DFT results

[r2SCAN meta-GGA] triclinic Ba2Ga3Sr (P-1, no. 2): avg. distance from Sr to its 6 NNs = 3.360 Å